Task: estimate the r²SCAN+rVV10 result for the reaction [C2H5O]* + RuCp2 → C5H5* + [C2H5O]Ru(C5H5) (RuCp2 = bis(cyclopentadienyl)ruthenium) at a full inhibitor layer of ethanol (bound by EtOH → C2H5O* + ½ H2; 5.7 per nm²), less one molecule per cell, on pristine Ru(0001) (1.57 nm² surface unit cell) (remark: not checked against measurements; the separated products may be too high).
Answer: net reaction energy with reactants and products at infinite separation 1.42 eV